First-principles data

AlGaP2 (aluminum gallium phosphide) (space group #115) / MACE-MPA-0 (machine-learned potential) / maximum zone-centre phonon frequency ω_max of the modelled cell 416.4 cm^-1 / alloy formation enthalpy from the F-43m parent compounds GaP and AlP 4.133 meV/atom
TiSnSi2O8 (space group #156) / rigid-ion Morse (force field) / maximum zone-centre phonon frequency ω_max of the modelled cell 1068 cm^-1
Lu-Sc-Au-Sn compound LuScAu2Sn2 (space group #115) / PET-OMAD-S (machine-learned potential) / maximum zone-centre phonon frequency ω_max of the modelled cell 212.8 cm^-1 / alloy formation enthalpy from the F-43m parent compounds ScAuSn and LuAuSn 6.932 meV/atom
cubic K2SiF6 (space group #225) / SevenNet-l3i5 (machine-learned potential) / maximum zone-centre phonon frequency ω_max of the modelled cell 704.8 cm^-1
ScAlN2 (scandium aluminum nitride) (space group #123) / r2SCAN / maximum zone-centre phonon frequency ω_max of the modelled cell 654.2 cm^-1 / alloy formation enthalpy from the Fm-3m parent compounds ScN and AlN 221.8 meV/atom
antiperovskite Ca3PbO / revPBE+D3(BJ) / maximum zone-centre phonon frequency ω_max of the modelled cell 298.9 cm^-1
Zn2SeS (space group P-4m2) / Stillinger-Weber (force field) / maximum zone-centre phonon frequency ω_max of the modelled cell 440.4 cm^-1 / alloy formation enthalpy from the F-43m parent compounds ZnS and ZnSe 10.14 meV/atom
In4SbAs3 (space group #215) / RPBE+D3 (remark: doubtful) / maximum zone-centre phonon frequency ω_max of the modelled cell 195.5 cm^-1